{"compound": "orthorhombic NbVO4", "space_group": "Cmmm, No. 65", "method": "r2SCAN meta-GGA", "V/N [Å3/atom]": 11.0}
{"compound": "rhombohedral InGaAl2O6", "space_group": "R3, No. 146", "method": "DFT (PBEsol)", "V/N [Å3/atom]": 9.7}